Task: estimate the SevenNet-l3i5 (machine-learned potential) result for ordered Cd0.5Zn0.5Se (R3m) (+1.5% biaxial strain in the (0001) plane).
Answer: lowest zone-centre optic mode frequency (negative when imaginary) 43.56 1/cm

Q: What does DFT-PBE give for MgSnO3 (magnesium metastannate) (R3c) (-3% uniaxial strain along [0001], other dimensions held) (remark: doubtful)?
A: The lowest zone-centre optic mode frequency (negative when imaginary) is 191.7 1/cm.

Q: What does DFT-PBEsol give for a sheet of GeSb2Te4?
A: The lowest zone-centre optic mode frequency (negative when imaginary) is 35.19 1/cm.

Task: estimate the MACE-MPA-0 (machine-learned potential) result for Co2RuTa (P4/mmm).
Answer: lowest zone-centre optic mode frequency (negative when imaginary) 89.75 1/cm

Task: estimate the SevenNet-l3i5 (machine-learned potential) result for an atomically thin sheet of NbS2 (niobium disulphide).
Answer: lowest zone-centre optic mode frequency (negative when imaginary) 143.4 1/cm

Q: What does PBE+D3(BJ) give for HfTe2 (hafnium ditelluride) (P-3m1)?
A: The lowest zone-centre optic mode frequency (negative when imaginary) is 103.8 1/cm.

Task: estimate the DFT-PBEsol result for chalcopyrite magnesium silicon nitride (+3% uniaxial strain along [110], other dimensions held).
Answer: lowest zone-centre optic mode frequency (negative when imaginary) 274.2 1/cm

Task: estimate the DFT-PBE result for Ba4PdO6 (R-3c).
Answer: lowest zone-centre optic mode frequency (negative when imaginary) 53.40 1/cm